Computed values

gas-phase dissociative ionization e⁻ + SiF3(NHMe) → SiF3 + NHMe⁺ (rearranged) + 2 e⁻ by PBE0-D3(BJ)//ωB97X-D3(BJ) (remark: not checked against measurements) => thermochemical threshold at 0 K 10.69 eV
OH-terminated amorphous TiO2 (4.1 OH nm⁻²), MoO2Cl2 adsorbed on a full inhibitor layer of butanethiol (bound by BuSH + OH* → C4H9S* + H2O; 2.7 per nm²), less one molecule per cell,, surface cell area 1.46 nm² by transition-state theory on HSE06-D3(BJ)//r2SCAN+rVV10 (remark: not checked against measurements; one patch of a glass that a learned potential made; with estimated vibrations) => Arrhenius activation energy E_a,des for desorption of the intact molecule, T = 400 °C 1.48 eV, log10 of the molecular desorption rate constant in s⁻¹ at 250 °C 3.6, log10 of the molecular desorption rate constant in s⁻¹ at 400 °C 6.8, log10 of the molecular desorption rate constant in s⁻¹ at 550 °C 8.8
gas-phase dissociative electron attachment e⁻ + In(allyl)Me → InMe + allyl⁻ by B2GP-PLYP-D3(BJ)//ωB97X-D3(BJ) (remark: not checked against measurements) => thermochemical threshold at 0 K 0.05 eV
reaction Co(iPr-dad)2(g) + SiH4(g) → CoSi(s) + 2 CH3CH(CH3)NCCHNC(CH3)CH3(g) + 4 H2(g), iPr-dad: 1,4-diisopropyl-1,4-diazabutadiene by rev-vdW-DF2 (remark: this method missed its lab check, putting depositions too far uphill) => E_elec(products) − E_elec(reactants) 2.27 eV, reaction free energy at 200 °C with each gas at 1 bar -1.20 eV, reaction free energy at 300 °C with each gas at 1 bar -1.81 eV, reaction free energy at 400 °C with each gas at 1 bar -2.42 eV
Zr-substituted Ruddlesden-Popper Sr4Ti3O10 (1 Zr on Ti sites per 2 f.u.), C2/m structure at its equilibrium lattice parameters by r2SCAN+rVV10 (remark: not checked against measurements) => max. O displacement from ideal site 0.41 Å
diamond cubic Si, complex of Se on a lattice site and In on a lattice site (Se_Si–In_Si), charge +1, atom: Si with 3 Si at 2.34 to 2.36 Å and 1 Se at 2.45 Å, 2.5 Å from the defect by HSE06 ΔSCF on r2SCAN geometries (remark: such values missed their lab check; one k-point can split like atoms by about 0.3 eV; the frozen core may make Si's shifts 10 to 20% too large) => change in silicon 2p binding energy from its perfect-crystal value 1.24 eV
Zn and Ti co-doped wurtzite AlN (4.17% and 4.17% of cation sites, respectively), zero pressure, one Al44Zn2Ti2N48 SQS by r²SCAN => κ_⊥ (static, perpendicular to c, fixed strain) 8.23, κ_33 (static, fixed strain) 9.94
a free-standing (11-20) film of 10 cation layers cut from wurtzite (P63mc) AlN, with 1 H2O taken up on each face per 27 Å² cell by r2SCAN+rVV10 (remark: not checked against measurements) => surface stress component parallel to the 4.97 Å lattice vector (positive = tensile) 0.31 N/m, surface stress σ_s perpendicular to the 4.97 Å cell vector (negative if compressive) -0.81 N/m, shear surface stress abs(f_12) (axis 1 along the 4.97 Å lattice vector) 0.11 N/m
amorphous 1:3:2 indium-gallium-zinc oxide, Ga atom (bonded to 4 O; 3.69 Å from the defect) at an O vacancy (charge 0; the missing O was bonded to 2 In and 1 Ga; nearest metals In at 1.6 Å, Ga at 1.9 Å, In at 2.0 Å, Ga at 3.2 Å and Ga at 3.2 Å) by r²SCAN (remark: such values missed their lab check; a learned potential made the glass) => ⁷¹Ga quadrupole coupling constant (C_Q) -16.3 MHz, electric field gradient asymmetry parameter 0.84
dissociation of adsorbed CH2NC to adsorbed CHNC and H on Sc/Si-terminated ScSi(010) (unit cell with c < a < b) by harmonic transition-state theory on optB88-vdW//rev-vdW-DF2 (remark: the same calculation in rev-vdW-DF2 missed its lab check on barriers; the program warned about an electronic state) => log10 of the reverse rate constant in s⁻¹ at 300 °C, per site at unit coverages 5.3
TiSi2 in Fddd, off-center substitutional O at the Si site, a < b < c by GGA-PBEsol (remark: not checked against measurements) => relative formation energy of O (most stable site = 0) under extreme Ti-rich conditions, at which a native defect forms at no energy cost 0.00 eV, relative formation energy of O (most stable site = 0) under extreme Si-rich conditions, at which a native defect forms at no energy cost 2.45 eV, E_f − E_f,min for O sites at mid-range chemical potentials 0.74 eV
a single Rh adatom on Ir(111) by r2SCAN+rVV10 => nearest-neighbor Ir distance at the saddle point of the minimum-barrier hop 2.44 Å, Δz from the clean surface's topmost atom, at the saddle point of the hop with the lowest activation energy 1.98 Å, Bader charge at the transition state of the lowest-barrier hop 0.14 e, magnitude of the adatom's Hirshfeld spin moment at the transition state of the lowest-barrier hop 1.05 μ_B
an adlayer of dmap on Si-terminated NiSi2(111), 1.54 nm² cell, dmap: 1-dimethylamino-2-propoxide by rev-vdW-DF2 (remark: not checked against measurements; the surface itself rearranges; a forced packing, past saturation) => average formation energy per adsorbate at a coverage of 5.2 nm⁻², relative to gas-phase CH4, H2O, NH3 and H2 4.31 eV, average formation energy per adsorbate at a coverage of 5.9 nm⁻², relative to gas-phase CH4, H2O, NH3 and H2 5.19 eV
reaction NbH3Cp2* → NbH3(Cp)* + (Cp)* on Si-terminated NbSi2(10-12) by rev-vdW-DF2 => Nb-C bond length in the transition state (breaking bond) 2.73 Å, ν_imag of the transition state (magnitude, slab frozen) 38 cm-1, q_Bader(ads) at the TS -1.30 e, zero-point energy contribution to the forward activation barrier -0.08 eV
AuAl2 in Fm-3m, F trapped at a vacancy of Au, F next to 2 Al by r2SCAN+rVV10 on rescaled r2SCAN geometries (remark: not checked against measurements) => vacancy trapping energy of interstitial fluorine neglecting zero-point energy (positive when trapping is favorable) 1.91 eV, E_b(F–vacancy) for interstitial F (positive = bound, incl. r²SCAN ZPE) 1.91 eV
Cl-adsorbed Ge(100) (θ = 12.5 Cl/nm², clean starting surface: p(2×2), buckled dimers), removal of one surface atom as GeCl4(g), 1.28 nm² supercell by rev-vdW-DF2//r2SCAN+rVV10 (remark: not checked against measurements; a rebuilt layer, which a real surface needn't reach; an upper bound) => lowest removal energy found among the sites, with any ligands supplied by the surface 1.78 eV
HCOOH adsorbed on Rh(111) precovered with 6.0 Cl per nm², 1.01 nm² cell by r2SCAN+rVV10//rev-vdW-DF2 (remark: the same calculation in rev-vdW-DF2 missed its lab check on clean surfaces; the slab's lower magnetic state isn't used) => E_ads (negative if bound) -0.93 eV
amorphous SiO2 surface with a coverage of 4.1 OH/nm², etch step (*O)3SiF + H2(g) → (*O)2SiHF + *OH (H2 breaking the Si-O back bond), at the Si atom initially bonded to one F (1.58 Å) and three O (1.60, 1.61, 1.63 Å), 1.63 Å bond cleaved, 1.45 nm² surface cell by RPBE//r2SCAN+rVV10 (remark: not checked against measurements; one patch of a glass that a learned potential made; one site of one small amorphous model; the reference surface relaxed to a lower form; the surface is metastable, as it has a lower form) => binding energy of the reactant to the surface (negative if bound) 0.01 eV, reaction energy from separated reactants to product -0.05 eV
Cu_6 supported on the 0.25 ML (2×2) phase of hcp-bound O on Ru(0001), lowest-energy flat-lying configuration by r2SCAN+rVV10 (remark: the slab's magnetism may be an artefact) => shortest intracluster Cu–Cu distance 2.38 Å, min. distance to a surface oxygen atom 1.97 Å, net Bader charge of the cluster 1.27 e, net spin magnetization of the cluster by Hirshfeld partitioning 0.0 μ_B, adhesion energy of the cluster to the support, without cluster relaxation energy (positive = attractive) 10.72 eV
O vacancy decorated with 2 H near the interface of amorphous SiO2 on amorphous InGaZnO4 (model no. 2), in the amorphous InGaZnO4, 3.2 Å away from interface 1 by HSE (remark: one site in one model; shallow levels aren't counted; the passivant doesn't stay bonded at the defect; the defect moves or rebonds away from this site; its depth differs with its charge) => thermodynamically stable charge state for all Fermi levels in the gap of amorphous InGaZnO4 4 e
one aluminum atom on free-standing graphene with a single carbon vacancy whose 3 rim atoms are replaced by nitrogen by HSE06+rVV10 on r2SCAN+rVV10 geometries (remark: not checked against measurements; leaving the opening costs more) => cross-layer diffusion barrier starting at the landing site 1.79 eV
H2 interstitial in amorphous In-Zn oxide with a cation ratio of In:Zn = 1:5, mean across sites adjacent to voids by HSE06 (relaxed in HSE06) + transition-state theory with r2SCAN prefactors (remark: a learned potential made the glass; not checked against measurements) => log₁₀(k/s⁻¹) of the lowest-barrier H2 migration hop at 100 °C, q = 0 2.6, log₁₀(k/s⁻¹) of the lowest-barrier H2 migration hop at 250 °C, q = 0 5.4, log₁₀(k/s⁻¹) of the lowest-barrier H2 migration hop at 400 °C, q = 0 6.9
oxidative reaction of H2O2 with the Si–H bond of Si(GeH3)F2–H (a molecular model of SiGe) in aqueous medium, with 3 extra water molecules treated explicitly, 1 mol L⁻¹ etchant, oxidation via a multistep mechanism by B3LYP-D4/C-PCM (remark: this method missed its lab check) => free-energy increase ΔG at 25 °C between the two states identified by ωB97M-V as setting the barrier 73.9 kJ/mol
HfO2 in Pca21, vacancy of Hf next to a vacancy of O, charge -1, spin 1/2, on the O site with 3 Hf at a mean 2.10 Å, about C1 symmetry, nucleus: Hf with 7 O at 2.06 to 2.25 Å, 3.79 Å from the atom with the most spin by HSE (remark: this charge is never the stable one; the electron may be partly the host's own; the isotropic part lacks core polarization) => A_iso(¹⁷⁷Hf) -5.57 MHz, ¹⁷⁷Hf dipolar HFC A_dip (A∥ = A_iso + 2A_dip) 1.13 MHz